Calculated properties

Compound & Symmetry & Functional & Main component V$_{zz}$ of the EFG tensor at Gd [×10²¹ V/m²] & Quadrupole asymmetry parameter for gadolinium & Unsigned quadrupole coupling constant (QCC) of Gd [MHz] & Highest zero-field quadrupole resonance frequency of the Gd nuclei [MHz] & Main component V$_{zz}$ of the EFG tensor at Cl [×10²¹ V/m²] & Quadrupole asymmetry parameter for chlorine \\
\hline
GdH2Cl & R-3m & r²SCAN+rVV10 & 8.10 & 0.01 & 249 & 124 & -0.122 & 0.02 \\